formula; symmetry; system; theory; remark; result
In2Al5Sb4As3; R3m; -; GW (G₀W₀@PBEsol); -; computed minimum vertical band gap 1.062 eV
Li2RbSbBr6; R-3; ε_biax = +1.6% in the (0001) plane; DFT (LDA); -; computed band-gap energy 2.80 eV
AlIn5P4Sb2; P3m1; under uniaxial strain of -0.75% in the [1-100] direction; GAM; -; "strain energy 0.242 meV atom⁻¹; applied uniaxial stress (σ > 0 for tension) -0.441 GPa"
TiNa2O3; Imm2; -; DFT-PBEsol; without LO-TO splitting; maximum zone-center phonon frequency (no LO-TO splitting) 785 cm-1
AlGa2N3; P3m1; P = 10 GPa; DFT-r2SCAN; -; "a-axis lattice constant 3.106 Å; unit-cell edge length c 7.612 Å; mass per unit volume 5.442 g/cm^3; mean NN distance 1.888 Å; d_min(N–first shell) 1.856 Å; maximum distance from N to its first-shell neighbors 1.934 Å"
TaTi3Sb2P2; P3m1; -; PET-OMat-S (machine-learned potential); without LO-TO splitting; maximum zone-center phonon frequency (no LO-TO splitting) 411 cm-1
ordered Cd0.5Hg0.5S; P3m1; ε_biax = +2.4% in the (0001) plane; DFT-PBEsol; doubtful; "directionally averaged lattice thermal conductivity κL at 300 K 2.732 W/m·K; phonon thermal conductivity perpendicular to the c-axis at 300 K 3.098 W/m·K; lattice thermal conductivity κL along c at 300 K 1.999 W/m·K; isotopically pure lattice thermal conductivity κ_pure at 300 K, averaged over x, y and z 2.772 W/m·K"
RbBrF2; P6_3/mmc; biaxially strained by +2% in the (0001) plane, cell otherwise fixed; SevenNet-0 (machine-learned potential); without LO-TO splitting; maximum zone-center phonon frequency (no LO-TO splitting) 423 cm-1